Calculated properties

- Ca10Ge16B6O51 (Pba2), r²SCAN-relaxed geometry: r2SCAN with independent particles and HSE06's gap, where absorption reaches 1 per μm (remark: by direct transitions alone, 0.47 eV above the indirect gap) calculated optical gap 5.43 eV
- GdC2 (I4/mmm): LAK lattice constant a 3.769 Å, lattice constant c 6.315 Å; vs lab value: a = 3.718, c = 6.275 Å (α, tetragonal CaC2 type)